Q: What does rev-vdW-DF2 give for the band of the symmetric Ru-C stretch of C bonded to O and Ru (one mode per cell) at the reacting site after the step O-H* + RuCpEt(CO)2 → O-Ru(C5H5)(CO)2* + C2H6 on hydroxylated α-cristobalite SiO2(101) (single silanols, 4.9 OH/nm²) (cell area 1.6 nm²) (remark: the product may have lower forms)?
A: The average length of the stretching bonds is 1.875 angstrom.